Calculated properties

compound & symmetry & case & method & ⟨d$_{NN}$⟩ [Å] & vertical distance between the film's topmost and bottommost nuclei [Å] & minimum interatomic distance [Å] \\
\hline
MnPd$_8$(100) slab & I4/mmm & 8.2 Å thick layer & DFT (PBEsol) & 2.666 & 6.717 & 2.639 \\
Mn$_2$Ga$_2$Si(0001) slab & P$\bar{3}$m1 & 10.0 Å thick layer & DFT (r2SCAN) & 2.473 & 8.872 & 2.354 \\
YbAu$_3$(001) slab & Pmmn & 15.6 Å thick layer & DFT (PBEsol) & 2.893 & 13.89 & 2.811 \\
Zr$_2$CrN$_3$(010) slab & Immm & 9.0 Å thick layer & DFT (PBEsol) & 2.141 & 6.918 & 2.106 \\